DFT results

1. tetragonal Ti4Mn3Al (P4/mmm, No. 123): r2SCAN Al-site V_zz -0.51 ×10²¹ V/m², quadrupole asymmetry parameter for aluminum 0.00, Al NQCC (absolute value) 1.80 MHz, frequency of the uppermost Al NQR line 0.539 MHz
2. monoclinic LaCuSnS3 (P2_1/m, No. 11): r2SCAN La-site V_zz -8.22 ×10²¹ V/m², quadrupole asymmetry parameter for lanthanum 0.26, La NQCC (absolute value) 41.0 MHz, frequency of the uppermost La NQR line 8.72 MHz, Cu-site V_zz 3.58 ×10²¹ V/m², quadrupole asymmetry parameter for copper 0.25